Calculated properties

Crystal & Symmetry & Case & Functional & Result & observed \\
\hline
Ga3SbPAs & P3m1 & - & PET-OMAD-S+D3(BJ) (machine-learned potential) & cell volume per atom 22.9 Å³/atom & - \\
rock-salt MgS & Fm-3m & at 5 GPa & PBE & lattice parameter a 5.121 angstrom; crystallographic density D_x 2.787 g/cm^3; average nearest-neighbor distance 2.561 angstrom; min. Mg–1NN distance 2.561 angstrom; maximum distance from Mg to its first-shell neighbors 2.561 angstrom; ΔV/V_0 -5.755 % & MgS (Fm-3m) at ambient pressure: density = 2.66 g/cm³ (calculated from X-ray cell); MgS (rock salt, Fm-3m) at ambient pressure: a = 5.203 Å (300 K, X-ray diffraction) \\